Calculated properties

a mean-field microkinetic model on r²SCAN+rVV10//rev-vdW-DF2 (worse than guessing on published processes) predicts that thermal ALD of CuAl2 on Al-terminated θ-CuAl2(001) from [CuI]3, then AlH(CH3)2 (doses: 10 Pa for 2 s then 100 Pa for 10 s, with 5 s purges) (remark: this model missed its lab check; growth from the precursor alone may be false; saturation is unsure, as dense layers rebuild the surface; unlimited, CVD-like growth from an endless supply of gas, off the film's composition, with solid C favoured; the amount may depend on the film's assumed reach; the co-reactant alone keeps depositing its own metal) has a net Al GPC at 200 °C of 120000 atoms/nm², a net Cu GPC at 200 °C of 40 atoms/nm², a net Al GPC at 300 °C of 1.9e+06 atoms/nm² and a net Cu GPC at 300 °C of 67 atoms/nm².
a mean-field microkinetic model on rev-vdW-DF2 (worse than guessing on published processes) predicts that RuAl-on-RuAl(100) thermal ALD (Al-terminated starting surface, Ru(CO)₅ pulse then Al(C₂H₅)₃ pulse) (doses: 10 Pa for 2 s then 100 Pa for 10 s, with 5 s purges) (remark: this model missed its lab check; growth from the precursor alone may be false; the model has no sink for the precursor's carbon, so any that stays limits growth; unlimited, CVD-like growth from an endless supply of gas, off the film's composition, with solid C favoured; the co-reactant alone keeps depositing its own metal) has a net Al GPC at 400 °C of 15000 atoms/nm² and a net Ru GPC at 400 °C of 0.16 atoms/nm².
a mean-field microkinetic model on optB88-vdW//rev-vdW-DF2 (worse than guessing on published processes) gives Al₃Ta-on-Al₃Ta(110) thermal ALD (Al-terminated starting surface, Ta(CH₃O)₅ pulse then Al(CH₃)₃ pulse) (doses: 10 Pa for 2 s then 100 Pa for 10 s, with 5 s purges) (remark: this model missed its lab check; the model has no sink for the precursor's carbon, so any that stays limits growth; saturation is unsure, as dense layers rebuild the surface; no growth of Al3Ta, with solid TaC favoured; that may be false, as this functional puts deposition too far uphill; not yet steady) a net Al GPC at 100 °C of -0.048 atoms/nm², a net Ta GPC at 100 °C of 0.029 atoms/nm², a net Al GPC at 200 °C of 0.00 atoms/nm² and a net Ta GPC at 200 °C of 0.00 atoms/nm².
a mean-field microkinetic model on optB88-vdW//rev-vdW-DF2 (worse than guessing on published processes) gives the thermal ALD cycle TiF₄ → Al(N(CH₃)₂)3 → H₂ for Al₃Ti on the Al-terminated (110) face of Al₃Ti (doses: 10 Pa for 2 s then 100 Pa for 10 s then 100 Pa for 10 s, with 5 s purges) (remark: this model missed its lab check; saturation is unsure, as dense layers rebuild the surface; no growth of Al3Ti, with solid TiC favoured; that may be false, as this functional puts deposition too far uphill; not yet steady) a net Al GPC at 100 °C of -0.0051 atoms/nm², a net Ti GPC at 100 °C of 0.00 atoms/nm², a net Al GPC at 200 °C of -0.040 atoms/nm² and a net Ti GPC at 200 °C of 0.065 atoms/nm².